## amorphous InGaZnO4 of low density (5.53 g/cm³), In atom (with a share of the trapped electrons; neighbours O at 2.10, 2.17, 2.23 and 2.36 Å; nearest metal In at 2.80 Å; 4.63 Å from the defect) at interstitial H (charge -1; as a hydroxyl; nearest metals Ga at 2.4 Å, In at 2.6 Å, In at 2.8 Å, Ga at 2.8 Å and In at 2.8 Å)
DFT (r2SCAN) results
remark: a learned potential made the glass; the structure isn't a minimum in HSE06; metals trap two of the electrons, and in HSE06 such forms are almost never as stable as charge +1; includes a lasting rearrangement of the glass
gain of s electrons in the atom's sphere (relative to the same atom without the defect): 0.11